Simulation summary

Formula	Case	Theory	Remark	ΔG(separated reactants → reactant complex) at 25 °C [kJ mol⁻¹]	Free energy of intermediate 1 (adduct) at 25 °C with respect to the separated reactants [kJ mol⁻¹]	Gibbs free energy change ΔG on going from the separated reactants to the second TS (Si–O bond formation) at 25 °C [kJ mol⁻¹]	Gibbs free energy change from the separated reactants to the second intermediate, an adduct, at 25 °C [kJ mol⁻¹]	Gibbs energy of the third transition state relative to the separated reactants (Si-C breaks and H transfer, 25 °C) [kJ/mol]	Gibbs energy ΔG of the post-reactive complex relative to the reactants at infinite separation (25 °C) [kJ mol⁻¹]
cleavage of the Si–C bond in SiF₃-CH₂SiH₃ (model cluster for SiC or SiCO) by aqueous F⁻	3 extra explicit H2O, [etchant] = 1 M, associative pathway	r2SCAN-D4/SMD//B3LYP-D4	this method missed its lab check	31.4	-12.0	11.3	8.9	95.3	-103.2